When InTe (space group P-6m2) is calculated with MACE-MPA-0+D3(BJ) (machine-learned potential), the energy relative to the C2/m structure is -13.14 meV/atom.
When the Ni-Fe compound NiFe7 (space group Cmmm) (in the NiCu7 lattice) is calculated with LAK, the density of states within about 0.2 eV of the Fermi level is 0.672 states/eV per atom, the spin polarisation near the Fermi level is -66.31 % and the largest spin moment on one atom is 2.915 μB.
When hafnium sulfide (HfS2) (space group Fd-3m) ((111) plane strained biaxially by +2%, remaining dimensions unchanged) is calculated with PBE0@PBE, the calculated smallest direct gap is 2.287 eV.
We ran HSE06@PBE on spinel Hf3N4 and found that its calculated smallest direct gap is 2.185 eV. In the lab, Hf3N4 (cubic (c-Hf3N4), I-43d) shows a band gap of 1.8 eV.
When GeO (space group Cmc2_1) is calculated with rev-vdW-DF2, the mean electron effective mass is 0.39 electron masses.
We ran HSE06@PBE on ordered Zn0.5Cd0.25Hg0.25S (space group P-42m) and found that its calculated smallest direct gap is 1.880 eV.
When the Mo-Rh compound Mo2Rh3 (space group P-3m1) (under an applied pressure of 15 GPa) is calculated with GGA-PBEsol, the volume is 13.7 Å³ per atom.
We ran GGA-PBE on Y3Mn4Si4 (space group Immm) and found that its formation energy is -0.52 eV per atom.